Simulation summary

When Li₂Sr₃Zn₂P₄ (lithium strontium zinc phosphide) [P3̄m1] is calculated with r²SCAN shifted to the HSE06 gap, the refractive index at long wavelengths is 2.79, the electronic permittivity is 7.80, the refractive index at 589 nm is 3.17, the birefringence at long wavelengths is 0.037, the birefringence at 589 nm is 0.053 and the onset of direct absorption at 1 per μm is 2.25 eV.